glassy InGaZnO$_4$, O atom (bonded to 1 In, 1 Ga and 1 Zn; to 1 In, 1 Ga and 2 Zn without the defect; 2.68 Å from the defect) at an O vacancy (charge +2; the missing O was bonded to 3 In and 1 Ga; nearest metals Ga at 2.1 Å, In at 2.3 Å, In at 2.4 Å, In at 2.5 Å and Zn at 3.1 Å) by r2SCAN meta-GGA (remark: not checked against measurements; a learned potential made the glass; includes a lasting rearrangement of the glass; without the cell's charged background, about 0.2 eV higher per unit of positive charge; with the core hole its sign may differ) -> initial-state O 1s core-level shift (CLS) from the mean O binding energy in the defect-free film -0.04 eV, ΔE$_B$(O 1s, initial state) with respect to the same site in the defect-free cell -0.27 eV